{"compound": "Nb4WSb4O19", "space_group": "Cc, monoclinic", "method": "DFT-r2SCAN", "mean atomic volume [Å³/atom]": 13.5}
{"compound": "Bi2SeS2 (100)", "space_group": "Pnma, orthorhombic", "method": "r2SCAN+rVV10", "γ_surf [J m⁻²]": 0.29}
{"compound": "Hf11Mn2Os8Ir3", "space_group": "P-3m1", "method": "DFT-r2SCAN", "shear elastic modulus [GPa]": 115, "elastic modulus [GPa]": 296}
{"compound": "Hf2TaN2", "space_group": "P4/nmm, tetragonal", "method": "DFT-r2SCAN", "net spin moment [μB per atom]": 0.00}
{"compound": "Cu2Ir13O30", "space_group": "Pm, monoclinic", "method": "DFT-r2SCAN", "ΔE_f [eV/atom]": -0.87}
{"compound": "ordered Sn0.125Ge0.75Si0.125", "space_group": "I-42m, tetragonal", "method": "HSEsol", "mean atomic volume [Å³/atom]": 23.2}
{"compound": "GaAl2N3", "space_group": "Cmc21, orthorhombic", "system": "Al-site Si", "method": "a hydrogen-like model (on r2SCAN's band mass)", "remark": "a hydrogen-like estimate", "dopant donor ionisation energy from the conduction-band edge calculated with HSE06 [eV]": 0.05, "ionisation energy of the defect's deepest level with respect to the nearer band edge (HSE06) [eV]": 0.05}
{"compound": "Ca7MgZn8O16", "space_group": "P1, triclinic", "method": "r2SCANh", "net spin moment [μB per atom]": 0.00}
{"compound": "NaBaZrSbO6", "space_group": "P4/nmm, tetragonal", "method": "HSEsol", "net spin moment [μB per atom]": 0.00}
{"compound": "Zr4In2C3", "space_group": "P-3m1, trigonal", "method": "r2SCAN+rVV10", "mean atomic volume [Å³/atom]": 16.7}
{"compound": "Y4Os2N", "space_group": "Fd-3m, cubic", "method": "DFT-r2SCAN", "ΔE_f [eV/atom]": -0.55}
{"compound": "manganese aluminum (100)", "space_group": "Pmma, orthorhombic", "method": "DFT-r2SCAN", "γ_surf [J m⁻²]": 1.68}
{"compound": "Ba2Ir (0001)", "space_group": "P-3m1, trigonal", "method": "r2SCAN+rVV10", "γ_surf [J m⁻²]": 0.19}
{"compound": "B3P", "space_group": "Pa-3", "method": "DFT-r2SCAN", "crystal density [g/cm³]": 2.22, "decomposition energy ΔE_d (compound minus competing phases) [meV atom⁻¹]": 218, "cohesive energy E_c [eV/atom]": 5.64}
{"compound": "Al2TeO6", "space_group": "P321", "method": "DFT-HSE06", "net spin moment [μB per atom]": 0.00}
{"compound": "SnGe2S6", "space_group": "Fdd2", "system": "(010) surface", "method": "r2SCAN+rVV10", "remark": "perhaps lowered by a distortion", "γ_surf [J m⁻²]": 0.38}
{"compound": "Zn4Be6Ge3Si7N20", "space_group": "Pm, monoclinic", "system": "carriers: holes", "method": "DFT-HSE06", "remark": "or more", "maximum effective mass of holes over all directions with the HSE06 hybrid functional [m0]": 50}
{"compound": "VWMnFe3Al2", "space_group": "R3m, rhombohedral", "method": "DFT-r2SCAN", "ΔE_f [eV/atom]": -0.17}
{"compound": "Sc3Bi2N2", "space_group": "R-3m, rhombohedral", "method": "r2SCAN+D4", "net spin moment [μB per atom]": 0.00}
{"compound": "Mn2C", "space_group": "I4/m, tetragonal", "method": "r2SCAN, with faces that a learned potential relaxed and DFT didn't", "formation energy of a 5 nm nanoparticle from MLIP-relaxed slabs (no DFT relaxation) [eV/atom]": 0.261}
{"compound": "α-quartz-type gallium(III) arsenate (01-12)", "space_group": "P3121, trigonal", "method": "DFT-r2SCAN", "ionization energy [eV]": 8.21}
{"compound": "PdInTe2", "space_group": "P-3m1, trigonal", "method": "r2SCAN+rVV10", "computed band gap E_g [eV]": 0.00}
{"compound": "RbKPbSnBr2Cl4", "space_group": "P21/m, monoclinic", "method": "r2SCAN+rVV10", "bulk modulus [GPa]": 24}
{"compound": "caesium nitrite (01-12)", "space_group": "P3121, trigonal", "method": "DFT-r2SCAN", "remark": "perhaps lowered by a distortion", "γ_surf [J m⁻²]": 0.15}
{"compound": "(N2O)(CF4)2(PF5)5", "space_group": "Cm, monoclinic", "method": "r2SCAN+rVV10", "ΔE_f [eV/atom]": -2.43}
{"compound": "RuIrP2", "space_group": "P21/m, monoclinic", "method": "DFT-r2SCAN", "mean atomic volume [Å³/atom]": 14.0}
{"compound": "V2AsTe3I", "space_group": "P3m1", "method": "r2SCAN+D4", "mean atomic volume [Å³/atom]": 27.2}
{"compound": "NiTiF8", "space_group": "Pnma, orthorhombic", "method": "r2SCAN+rVV10", "net spin moment [μB per atom]": 0.00}
{"compound": "LiAlTeSe", "space_group": "Pna21, orthorhombic", "method": "HSE06+D3", "net spin moment [μB per atom]": 0.00}
{"compound": "NaFe2(AsO4)(SO4)2", "space_group": "P-1, triclinic", "method": "r2SCAN+rVV10", "net spin moment [μB per atom]": 0.00}
{"compound": "CsVO2(SO4)", "space_group": "Pbcm, orthorhombic", "method": "DFT-r2SCAN", "bulk modulus [GPa]": 21}
{"compound": "W5Os4C4", "space_group": "P63/mmc, hexagonal", "system": "spin polarisation off", "method": "DFT-r2SCAN", "mean atomic volume [Å³/atom]": 12.0}